According to DFT-r2SCAN, Sn3AlAu4Ba2 (P-4m2) has a mean Bader basin volume (Ba) of 26.6 Å³, a mean Bader basin volume (Au) of 28.9 Å³, a mean Bader basin volume (Al) of 13.8 Å³ and a mean Bader basin volume (Sn) of 23.6 Å³.